Calculated properties

PBE run on InGaB2N4 (R3m) finished: density = 5.617 g/cm³, mean distance to the nearest neighbour = 1.700 Å, lattice constant a = 2.986 Å, lattice constant c = 30.12 Å, mean distance from the B site to its 4 nearest neighbours = 1.727 Å
PBEsol run on CuAu-ordered In0.5Ga0.5Sb finished: density = 5.667 g/cm³, mean distance to the nearest neighbour = 2.702 Å, lattice constant a = 4.460 Å, lattice constant c = 6.307 Å, shortest distance from Ga to another atom = 2.672 Å
PBEsol run on Sn2LaTaO6 (C2/m) finished: density = 7.077 g/cm³, mean distance to the nearest neighbour = 2.080 Å, lattice constant a = 9.856 Å, lattice constant b = 5.692 Å, lattice constant c = 6.528 Å, β of the conventional cell = 123.2 °
r²SCAN run on ordered Mo0.5W0.5N (P-6, No. 174) finished: density = 11.71 g/cm³, mean distance to the nearest neighbour = 2.031 Å, lattice constant a = 5.125 Å, lattice constant c = 5.757 Å, mean distance from the Mo site to its first shell of neighbours = 2.130 Å
PBEsol run on ordered ZnSe0.5Te0.5 (R3m, No. 160) finished: density = 5.568 g/cm³, mean distance to the nearest neighbour = 2.490 Å, lattice constant a = 4.144 Å, lattice constant c = 20.29 Å, shortest distance from Zn to another atom = 2.437 Å
PBEsol run on MgWO4 (I41/amd, No. 141) finished: density = 5.937 g/cm³, mean distance to the nearest neighbour = 1.828 Å, lattice constant a = 6.736 Å, lattice constant c = 6.710 Å, mean distance from the W site to its 4 nearest neighbours = 1.788 Å [observed: MgWO4 (monoclinic, P2/c): density = 6.8 g/cm³]
LDA run on PbGeTe2 (R3m, No. 160) finished: density = 7.803 g/cm³, mean distance to the nearest neighbour = 2.986 Å, lattice constant a = 4.294 Å, lattice constant c = 21.39 Å, mean distance from the Pb site to its 6 nearest neighbours = 3.168 Å
PBEsol run on Cu (Fm-3m) (remark: doubtful) finished: density = 9.306 g/cm³ [observed: density = 8940 kg/m³ (annealed)]